Computed values

Ba3Pb5O8 (I4mm, No. 107) / SevenNet-0+D3(BJ) (machine-learned potential) (remark: doubtful: the cell and its end members may not have kept one structure) / enthalpy of mixing ΔH_mix from the P4/nmm end members PbO and BaO: -14.00 meV per atom
Ba3PbO4 (P4mm, No. 99) / SevenNet-0+D3(BJ) (machine-learned potential) (remark: doubtful: the cell and its end members may not have kept one structure) / enthalpy of mixing ΔH_mix from the P4/nmm end members PbO and BaO: -2.547 meV per atom